DFT results

| Formula | Case | Functional | Remark | Result |
|---|---|---|---|---|
| gaseous RhBr3 | name: rhodium tribromide | B2GP-PLYP-D3(BJ)//ωB97X-D3(BJ) | not checked against measurements; a ground state's spin is unsure; spin-contaminated | vertical EA 2.70 eV |
| the second intermediate in the aqueous cleavage of the Zr-O bond of Zr(OH)2F-OZr(OH)3 (a cluster model of ZrO2) by HF2⁻ | 3 further explicit waters, etchant at 1 mol/L, a path on which the metal first binds the new group; at this point: with the bond whole and a new group other than water on the metal | B3LYP-D4/C-PCM | - | Zr(central)–O(leaving) bond length 2.180 Å |